| Crystal | Space group | Method | Remark | Computed absorption onset relative to the band gap [eV] | E_onset (direct absorption, α = 10/μm) [eV] | Direct absorption coefficient at 589 nm [per μm] | Ideal solar cell efficiency η (thickness L = 0.5 μm, direct absorption) [%] |
|---|---|---|---|---|---|---|---|
| monoclinic Tl3TeCl | #12 | r2SCAN+rVV10 shifted to the HSE06 gap | - | 0.13 | 2.06 | 11 | 28.9 |
| SrTeS3 | Pnma | r2SCAN+rVV10 shifted to the HSE06 gap | - | 0.53 | 3.15 | 0.00 | 3.8 |
| β-ZnP2 | #14 | r2SCAN shifted to the HSE06 gap | - | 0.09 | 3.13 | 2.5 | 27.6 |
| Pb3IrO7 | Cmcm | r2SCAN shifted to the HSE06 gap | - | 0.04 | 1.00 | 44 | 23.1 |
| tetragonal CuGaGeTe4 | #82 | r2SCAN+rVV10 shifted to the HSE06 gap | - | 0.53 | 1.69 | 32 | 15.9 |
| orthorhombic MnUO4 | #74 | r2SCAN+U shifted to the HSE06 gap | - | 0.19 | 2.34 | 0.079 | 17.7 |
| Ba3CaTe4 | Cmmm | r2SCAN+rVV10 shifted to the HSE06 gap | - | 0.41 | 2.94 | 0.00 | 9.2 |
| trigonal GeSb2Te4 | - | r2SCAN+rVV10 shifted to the HSE06 gap | - | 0.13 | 1.08 | 130 | 14.6 |
| Ag3SbSe3 | P21/c | r2SCAN shifted to the HSE06 gap | - | 0.27 | 2.25 | 2.5 | 19.3 |
| monoclinic K3HoBi2Se6 | #12 | r2SCAN+rVV10 shifted to the HSE06 gap | 4f levels left out | 0.46 | 3.01 | 0.00 | 5.0 |
| VO2(M) | - | r2SCAN+U shifted to the HSE06 gap | - | 0.24 | 2.49 | 0.00 | 16.7 |
| monoclinic Y3In5S12 | #11 | r2SCAN shifted to the HSE06 gap | - | 0.11 | 3.07 | 0.00 | 10.5 |
| AgBiTeSe | P63mc | r2SCAN shifted to the HSE06 gap with spin–orbit coupling | - | 0.10 | 0.95 | 53 | 16.5 |
| rhombohedral FePdF6 | #148 | r2SCAN+U shifted to the HSE06 gap | - | 0.28 | 3.99 | 0.00 | 11.8 |
| tetragonal FeBeSi | #107 | r2SCAN shifted to the HSE06 gap | - | 0.57 | 2.46 | 1.2 | 13.7 |
| Cr4OF11 | C2 | r2SCAN+U shifted to the HSE06 gap | - | 0.25 | 3.03 | 0.00 | 5.7 |